Computed values

r2SCAN meta-GGA run on tetragonal Ag₂BaGeS₄(101) slab (I4̄2m) finished: surface energy γ = 0.47 J/m²
r2SCAN meta-GGA run on orthorhombic GeSn₂Y(131) slab (Cmcm) finished: surface energy γ = 0.80 J/m²
r2SCAN meta-GGA run on 2H-silicon(101̄1) slab finished: surface energy γ = 1.58 J/m² [observed: Si (Fd-3m): surface energy 1.24 J/m² (single crystal, solid-vapour)]
r2SCAN meta-GGA run on orthorhombic AlMnNaO₄(010) slab (Pmmn), another cut (remark: may be polar) finished: surface energy γ = 1.65 J/m²
DFT (PBEsol) run on rhombohedral Ni₂SY₂(011̄8) slab (R3̄m) finished: surface energy γ = 1.27 J/m²
r2SCAN meta-GGA run on Li7ZnP (P3m1), (10-11) surface finished: surface energy γ = 0.56 J/m²
r2SCAN meta-GGA run on cubic Ag₁₂Br₁₅Cu₄Te(110) slab (I4̄3m) (remark: perhaps lowered by a distortion) finished: surface energy γ = 0.08 J/m²
r2SCAN+rVV10 run on Sc2TeSe2 (Immm), (011) surface finished: surface energy γ = 0.46 J/m²
r2SCAN meta-GGA run on Bi5Ti2Ta15Nb2O54 (P1), (101) surface finished: surface energy γ = 1.02 J/m²
r2SCAN+rVV10 run on tetragonal Ca₄GeTe₂(103) slab (I4̄2d) (remark: may be polar) finished: surface energy γ = 0.72 J/m²
r2SCAN+rVV10 run on La3CS2 (I4/mmm), (001) surface finished: surface energy γ = 0.51 J/m²
r2SCAN meta-GGA run on triclinic AgO₅TaTi(001) slab (P1̄) finished: surface energy γ = 0.64 J/m²
r2SCAN meta-GGA run on trigonal HfHo₂Os₄Re₄Sc(101̄1) slab (P3m1) finished: surface energy γ = 2.60 J/m²
r2SCAN meta-GGA run on rhombohedral N₄Sc₅(0001) slab (R3̄m) finished: surface energy γ = 1.71 J/m²
r2SCAN meta-GGA run on keatite (silica), (111) facet (remark: may be polar) finished: surface energy γ = 2.05 J/m² [observed: SiO2 (phase not stated): mean surface energy 0.287 J/m²]
r2SCAN meta-GGA run on tetragonal CuGaPd₂(100) slab (I4/mmm) finished: surface energy γ = 1.55 J/m²
r2SCAN meta-GGA run on cubic AsNbNi₆(110) slab (Pm3̄m), no spin finished: surface energy γ = 1.92 J/m²
r2SCAN+rVV10 run on triclinic F₃₂Ge₈Hf₂MoTa(21̄1) slab (P1̄) finished: surface energy γ = 0.12 J/m²
r2SCAN meta-GGA run on Zr36Ni11BiN12 (Pmm2), (011) surface, no spin finished: surface energy γ = 1.88 J/m²
r2SCAN+rVV10 run on monoclinic Bi₂₉In₃₁O(131̄) slab (Cm) finished: surface energy γ = 0.51 J/m²
r2SCAN meta-GGA run on monoclinic LiO₂Ta(001) slab (Cm) (remark: may be polar) finished: surface energy γ = 0.98 J/m²
r2SCAN meta-GGA run on triclinic As₂₄BeMg₁₅P₈Si₁₆(11̄0) slab (P1) finished: surface energy γ = 0.79 J/m²
r2SCAN+rVV10 run on NaTaN2 (R-3m), (0001) surface finished: surface energy γ = 1.35 J/m²
r2SCAN meta-GGA run on orthorhombic Fe₂C (diiron carbide) (Pnnm), (110) facet finished: surface energy γ = 2.01 J/m²
r2SCAN meta-GGA run on cubic Be₄GeOs(331) slab (F4̄3m) finished: surface energy γ = 1.91 J/m²
r2SCAN meta-GGA run on monoclinic K₂N₂O₅(100) slab (P2₁/m) finished: surface energy γ = 0.22 J/m²
r2SCAN meta-GGA run on cubic Al₄Co₃Cu(110) slab (Im3̄m) finished: surface energy γ = 1.94 J/m²
r2SCAN meta-GGA run on rhombohedral Rb₄S₇Sc₁₄Se₁₄(31̄2̄7) slab (R3) finished: surface energy γ = 0.42 J/m²
r2SCAN meta-GGA run on orthorhombic CuInS₄Sn(121) slab (Imma) finished: surface energy γ = 0.47 J/m²
r2SCAN meta-GGA run on orthorhombic Ge₄Sc₂Ta₃(121) slab (Pnma) finished: surface energy γ = 1.88 J/m²
r2SCAN+rVV10 run on Ba2RuGe3 (P-62m), (11-20) surface (remark: perhaps lowered by a distortion) finished: surface energy γ = 0.86 J/m²
r2SCAN meta-GGA run on trigonal CLu₂(0001) slab (P3̄m1) finished: surface energy γ = 0.86 J/m²